First-principles data

Q: What does r²SCAN give for an O atom (bonded to 1 Ga and 2 Zn; 2.55 Å from the defect) at interstitial H (charge -1; as H on metal; nearest metals Zn at 1.7 Å, Zn at 1.7 Å, Zn at 2.6 Å, Zn at 2.8 Å and Zn at 3.3 Å) in amorphous InGaZnO₄ (a-InGaZnO₄) (remark: not checked against measurements; a learned potential made the glass; usually not the lowest form at this charge; includes a lasting rearrangement of the glass; without the cell's charged background, about 0.2 eV higher per unit of positive charge; with the core hole its sign may differ)?
A: The O 1s binding energy shift without final-state effects, relative to the O average in the defect-free film is -0.41 eV and the O 1s binding energy shift in the initial-state approximation, relative to the same atom without the defect is -0.20 eV.